Simulation summary

Formula	System	Theory	Remark	Result
clean α-Al2O3(0001)	surface Al atom (bonded to 5 O; 1.5 Å below the adsorbate-free surface's top heavy atom) beside intact adsorbed WF6, at a coverage of 0.73/nm²	PBEsol ΔSCF on r2SCAN+rVV10 geometries	its lab check passed, but had no case like this; partly dissociated, with a bond stretched by over 18%; its calibration, in a metal, may not carry over; at best metastable, as a reacted form is lower; a bond of the surface opens	Al 2p3/2 binding energy (referenced to the vacuum level of the adsorbate-free surface, calibrated to one measured line) 78.72 eV
clean (110)-oriented RuAl surface	surface Al atom (bonded to 6 Ru and 4 Al, and to Cl and P of the adsorbate; level with the adsorbate-free surface's top heavy atom; one of 2 alike) beside reacted PCl3 (split into P (on Al and Ru) and 3 × Cl (on Al and Ru)), at a coverage of 1.00/nm²	RPBE ΔSCF on r2SCAN+rVV10 geometries	its lab check passed, but had no case like this; its calibration, in a metal, may not carry over; other products may be lower	Al 2p3/2 core-level binding energy (CLBE, Fermi-level reference, aligned to one measured peak) 72.77 eV
Al(111) (clean surface)	surface Al atom (bonded to 9 Al, and to Ru of the adsorbate; 0.2 Å above the adsorbate-free surface's top heavy atom; one of 3 alike) beside the adsorbed product of the step Ru(dmbd)(CO)3 → Ru(dmbd)(CO)2* + CO* (dmbd = 2,3-dimethylbutadiene), at a coverage of 0.91/nm²	PBEsol ΔSCF on r2SCAN+rVV10 geometries	its lab check passed, but had no case like this; the product may have lower forms	Al 2p3/2 core-level binding energy (CLBE, Fermi-level reference, aligned to one measured peak) 72.88 eV; XPS chemical shift of Al 2p3/2 from the substrate component 0.24 eV
clean (110)-oriented NiAl surface	surface Al atom (bonded to 6 Ni and 4 Al, and to F of the adsorbate; 0.1 Å above the adsorbate-free surface's top heavy atom; Al-Ni 2.46 to 2.65 Å, Al-Al 2.75 to 2.99 Å, Al-adsorbate F 1.87 Å; one of 2 alike) beside reacted SF6 (split into F3S (on Ni) and 3 × F (on Al)), at a coverage of 1.08/nm²	RPBE ΔSCF on r2SCAN+rVV10 geometries	its lab check passed, but had no case like this; its calibration, in a metal, may not carry over; other products may be lower	Al 2p3/2 core-level binding energy (CLBE, Fermi-level reference, aligned to one measured peak) 72.93 eV
a-SiO2 functionalized with OH at 4.1 groups/nm²	Al atom (in C4H10AlO; bonded to O and C, and to O of the surface) of reacted AlMe2(OiPr) (split into C4H10AlO (on O) and CH3 (on Si)), at a coverage of 0.69/nm²	HSE06 ΔSCF on r2SCAN+rVV10 geometries	its lab check passed, but had no case like this; one small patch, and a learned potential made the glass; the surface is metastable, as it has a lower form; its calibration, in a metal, may not carry over; other products may be lower	Al 2p3/2 binding energy (referenced to the vacuum level of the adsorbate-free surface, calibrated to one measured line) 80.31 eV
F-covered AlN(0001) (3 F per 4 topmost Al)	surface Al atom (bonded to 3 N and F; 1.8 Å below the adsorbate-free surface's top heavy atom) beside reacted AlMe2Cl (split into C2H6Al (on Al and F) and Cl (on Al)), at a coverage of 1.00/nm²	r2SCAN ΔSCF on r2SCAN+rVV10 geometries	its lab check passed, but had no case like this; the slab has an unscreened polarization field; the slab's own field lowers the top's lines by roughly 0.55 eV against the substrate's; its calibration, in a metal, may not carry over; other products may be lower	Al 2p3/2 binding energy (referenced to the vacuum level of the adsorbate-free surface, calibrated to one measured line) 80.94 eV